DFT results

compound	space group	case	functional	remark	result
WV2O6	P42/mnm	Mn substituting for W, 1 in 4	HSE06	-	total spin magnetic moment of the cell 17 μ_B; largest atomic spin magnetic moment 3.734 μ_B
In2Ga3PAs4	Cm	Cd-for-In substitution (next to 3 As and 1 P), 1 in 6	PBEsol	-	energy of substitution 0.65 eV
Cd8S5SeTe2	Pmm2	As-for-Te substitution, 1 in 4	HISS	doubtful	computed maximum bandgap in the neighbourhood of the Fermi energy 0.693 eV; total spin magnetic moment of the cell 1 μ_B; largest atomic spin magnetic moment 0.400 μ_B
Ca3Ru4Ga4	I-43m	neutral Ca on the Ru site, 33-atom cell, from the pure elements	MS-PBEl	doubtful: it includes the strain energy of another functional's geometry	formation energy E_f 1.86 eV
W2TiMoTe8	Pmm2	-	r²SCAN	-	DOS within ~0.4 eV of E_F 0.413 states/eV per atom
Ra2LuMoO6	I4/mmm	Se-for-O substitution, 1 in 18	MS2	-	DOS within ~0.4 eV of E_F 0.417 states/eV per atom
(10-10) Ru2RhAl3 surface	P-3m1	18.2 Å film	HSE12s	-	computed band-gap energy 0.00 eV
Nb12Ga6BC5	P-31m	-	optB86b-vdW	doubtful: it includes the strain energy of another functional's geometry	alloy formation enthalpy from the P63/mmc parent compounds Nb2GaC and Nb2GaB -7.269 meV/atom
(100) TiIn2 surface	Cmmm	4.2 Å film	PBEsol	-	DOS within ~0.2 eV of E_F 1.223 states/eV per atom
zinc-blende BeSe	-	Bi-for-Be substitution, 1 in 27	DD-PBE0	-	total spin magnetic moment of the cell 1 μ_B; largest atomic spin magnetic moment 0.226 μ_B
stannite-type Cu2ZnSnS4	-	Ru-for-Zn substitution, 1 in 5	PBEsol+DMFT	-	maximum long-time d-shell magnetic moment in the paramagnetic phase 0.909 μ_B; instantaneous d-shell moment (maximum over sites) 1.644 μ_B
BaZnSe2	P42/m	-	HSE12	-	computed maximum bandgap in the neighbourhood of the Fermi energy 3.192 eV; computed electronic gap between occupied and empty levels 3.192 eV
TlAsSe3	P21	neutral As vacancy, 40-atom cell, from the pure elements	r²SCAN	-	formation energy E_f 1.19 eV
(110) MgCu2SnSe4 surface	Pmn21	10.6 Å film	r²SCAN	-	computed band-gap energy 0.89 eV
YRhAl5	P4/mmm	Cd-for-Al substitution (12-fold site), 5% Cd	r²SCAN+SOC	-	DOS within ~0.4 eV of E_F 0.250 states/eV per atom
(110) MgZrIrIn surface	F-43m	6.9 Å film	PBEsol	-	work function 3.94 eV
(001) RhPt8Pd2 surface	C2/m	17.8 Å film	r²SCAN	-	work function 5.04 eV
Ti6CSb	R-3	Sn-for-Sb substitution, 1 in 4	r²SCAN+SOC	-	DOS within ~0.4 eV of E_F 0.727 states/eV per atom
Ga7N2P3As2	P1	neutral Ga vacancy (site 6 of 7), 28-atom cell, from the pure elements	MACE-MPA-0 (machine-learned potential)	-	formation energy E_f 2.89 eV
Pt12AuSb3	P4/mmm	neutral native Sb interstitial, 32-atom cell	OFR2	doubtful: the cell's symmetry or starting geometry may have kept it from a lower structure	DOS within ~0.4 eV of E_F 0.652 states/eV per atom
Mg2CdZnO4	Cmmm	-	HSE06	doubtful: it includes the strain energy of another functional's geometry	alloy formation enthalpy from the Cmmm parent compounds Cd3ZnO4 and Mg3ZnO4 57.15 meV/atom
Mg2YAu	F-43m	-	r²SCAN	-	DOS within ~0.4 eV of E_F 0.459 states/eV per atom
Ni8Au	I4/mmm	Pd-for-Ni substitution (next to 2 Au and 10 Ni), 6.25% Pd	PBEsol	-	DOS within ~0.4 eV of E_F 1.493 states/eV per atom; spin polarization around the Fermi energy -64.76 %; total spin magnetic moment of the cell 9.414 μ_B; largest atomic spin magnetic moment 0.651 μ_B
(11-20) Cu2FeAlO4 surface	P-3m1	7.0 Å film	r²SCAN	-	net magnetic moment μ 0.62 μB/atom